According to r²SCAN+rVV10, rhombohedral AlF3 (0001) covered by monoclinic Nb2O5 (100) has a W_sep of 1.37 J/m², a minimum distance across the interface d_min of 1.76 Å and an interface dipole Δ of -1.85 eV.
At the r²SCAN+rVV10 level, cubic NbO (100) covered by tetragonal Sn (110), coincidence cell 2 shows a W_sep of 2.51 J/m², a minimum distance across the interface d_min of 2.78 Å and a contact potential difference V_CPD of 1.17 eV.
According to r²SCAN+rVV10, Fm-3m LaS(100) on P63/mmc CuAlO2(10-10) has a minimum distance across the interface d_min of 2.58 Å and an interface dipole Δ of -1.50 eV.
According to r2SCAN meta-GGA, Y3Rh2Si3 (No. 63) has a calculated band gap of 0.00 eV.
At the r²SCAN+rVV10 with HSE06 band edges level, orthorhombic BaSi2O5 (100) on orthorhombic InSbS3 (001) shows a VBO (BaSi2O5 − InSbS3) of -0.126 eV and a CBO (BaSi2O5 − InSbS3) of 4.40 eV.
According to r²SCAN+rVV10 with HSE06 band edges, Fm-3m Rb2Se(111) on Fd-3m Si(110), fit 3 has a VBO (Rb2Se − Si) of 0.154 eV and a CBO (Rb2Se − Si) of 1.67 eV.
According to r²SCAN+rVV10 with HSE06 band edges, tetragonal Sr2Nb5O9 (001)/tetragonal InGaAs2 (001) [zincblende (100)] (remark: this method failed a lab check: a barrier's change between two metals on one substrate) has an n-type barrier height of -0.306 eV and a p-type barrier height of 0.865 eV.
At the r²SCAN+rVV10 with HSE06 band edges level, Fm-3m InTe(110) on Cc Cu2SiSe3(010) (remark: this method failed a lab check: a barrier's change between two metals on one substrate) shows an n-type barrier height of 0.879 eV and a p-type barrier height of 0.534 eV.
According to r²SCAN+rVV10, cubic YN (100) covered by tetragonal CuAl2 (110) (remark: this method failed a lab check: work of separation) has a W_sep of 1.58 J/m².
At the r²SCAN+rVV10 level, rhombohedral RbLaO2 (10-14) covered by cubic ZnS (110) shows a W_sep of 0.672 J/m², a minimum distance across the interface d_min of 1.91 Å and an interface dipole Δ of 2.15 eV.
At the r2SCAN meta-GGA level, the Yb/ZnTe (110) interface shows an interfacial energy σ of -3.64 J/m².
At the r²SCAN+rVV10 level, tetragonal AgAuF4 (100) covered by cubic NaCl (100) shows a W_sep of 0.454 J/m², a minimum distance across the interface d_min of 2.36 Å and an interface dipole Δ of -0.645 eV.
According to r²SCAN+rVV10, Pm-3n V3Sb(110) on Immm K2PtS2(001), fit 3 (remark: this method failed a lab check: work of separation) has a W_sep of 1.17 J/m².
At the r²SCAN+rVV10 level, cubic ZnS (100) covered by cubic YB12 (100), coincidence cell 2 shows a minimum distance across the interface d_min of 2.22 Å and an interface dipole Δ of -0.775 eV.
At the r²SCAN+rVV10 level, Pt (111) on orthorhombic perovskite-structured LaInO3 (010) shows an interlayer distance at the interface of 2.01 Å.
According to r²SCAN+rVV10, rock-salt HoS (100) covered by tetragonal WB (112) has a W_sep of 2.10 J/m², a minimum distance across the interface d_min of 2.42 Å and a contact potential difference V_CPD of 2.50 eV.